DFT results

## Nb2CuCS2 (P3m1), -1.5% biaxial strain in the (11-20) plane, other dimensions held
r²SCAN results
calculated electronic band gap: 0.00 eV

## MoO$_6$RbSe (P312)
r²SCAN results
mean atomic volume: 15.8 Å3/atom